Simulation summary

PbGe5 (space group C2/m) / PET-OMat-S (machine-learned potential) / wavenumber of the lowest-lying optical phonon at the Brillouin zone centre (negative if imaginary) 13.09 cm⁻¹
tetragonal Rb2PdAgF6 (space group I4/mmm, No. 139), neutral F vacancy, 30-atom supercell, elemental reference states / DFT (PBEsol) / defect formation energy 2.69 eV
monoclinic Ag3Zn (space group C2/m, No. 12) / PET-OMat-S (machine-learned potential) / ΔHf -0.04 eV per atom
Ba3SrH6N2Se12 (space group P-6), S substituting for Se (2-fold site), 1 in 12 / HSE06@PBE / calculated energy of the lowest unoccupied state relative to the highest occupied state 0.755 eV
tetragonal thallium monosulfide (space group I4/mcm, No. 140) / PET-OMat-S (machine-learned potential) / ΔHf -0.22 eV per atom; vs experiment: formation enthalpy = -52.72 kJ/mol, or -0.2732 eV/atom (298 K)
monoclinic WMoSi4 (space group C2/m, No. 12) / SevenNet-0 (machine-learned potential) (remark: without LO-TO splitting) / highest-frequency Γ mode without LO–TO splitting 343 cm⁻¹
hexagonal W2CSi (space group P63/mmc, No. 194), neutral C self-interstitial, 32-atom supercell, elemental reference states / DFT (PBE) / defect formation energy 0.72 eV
monoclinic Ca2SrMgSi2 (space group P21/c, No. 14) / PBEsol0 / calculated largest energy gap near the Fermi level 1.215 eV / calculated energy of the lowest unoccupied state relative to the highest occupied state 1.215 eV